Computed values

ZrO2 in the amorphous state, reaction Zr-O + H2S → Zr-SH + H-O of one molecule with one Zr-O bond, initial state with the molecule next to one 2.01 Å bond chosen for a low-lying saddle point, target Zr bound to 6 O, departing O bound to 3 Zr at 99° and 151° from the bond; r2SCAN+rVV10 (remark: a learned potential made the glass; other bonds change too); Bader charge on Zr at the site of attack 2.63 e; leaving O Bader charge -1.30 e; net atomic charge of the molecule's S from Bader analysis -0.17 e; partial charge (Bader) on the transferred H 0.03 e